{"formula": "InGa5P3As3", "sg": "P3m1", "case": "Er substituting for In, 1 in 4", "xc": "PBEsol", "unit-cell parameter a [Å]": 3.938, "c-axis length [Å]": 19.88, "average distance from the impurity site to the 4 nearest atoms [Å]": 2.650, "per-atom volume change ΔV/V0 [%]": 0.270}
{"formula": "Pd3PtCd2", "sg": "P4/mmm, tetragonal", "xc": "r2SCAN", "unit-cell parameter a [Å]": 2.941, "c-axis length [Å]": 11.25, "ρ [g/cm³]": 12.62, "⟨dNN⟩ [Å]": 2.791, "average distance between Cd and its 12 nearest neighbours [Å]": 2.855}
{"formula": "paraelectric SnPS3", "xc": "r2SCAN", "unit-cell parameter a [Å]": 6.572, "unit-cell parameter b [Å]": 7.651, "c-axis length [Å]": 11.51}
{"formula": "Sr8AuP5", "sg": "I-4", "xc": "r2SCAN", "unit-cell parameter a [Å]": 9.347, "c-axis length [Å]": 9.247}
{"formula": "Ca4BiTe2Br", "sg": "I4/mmm", "case": "I substituting for Te, 1 in 10", "xc": "r2SCAN", "unit-cell parameter a [Å]": 6.336, "c-axis length [Å]": 12.85, "average distance from the impurity site to the 6 nearest atoms [Å]": 3.309, "per-atom volume change ΔV/V0 [%]": -0.187}
{"formula": "BeH2O2", "sg": "P212121", "case": "Se substituting for O (site 2 of 2), 1 in 16", "xc": "HSE06", "unit-cell parameter a [Å]": 4.896, "unit-cell parameter b [Å]": 4.696, "c-axis length [Å]": 7.292, "average distance from the dopant atom to the nearest neighboring atom [Å]": 1.452, "per-atom volume change ΔV/V0 [%]": 13.98}
{"formula": "D022 TaPd3", "xc": "r2SCAN", "unit-cell parameter a [Å]": 11.69, "c-axis length [Å]": 8.006, "expt.": "a = 3.88, c = 7.978 Å (D022)"}
{"formula": "ZnIn6P5As2", "sg": "C2, monoclinic", "case": "intermediate pair", "xc": "r2SCAN", "unit-cell parameter a [Å]": 5.903, "unit-cell parameter b [Å]": 41.31, "c-axis length [Å]": 5.871, "shortest Zn···Zn pair distance d_min [Å]": 5.570}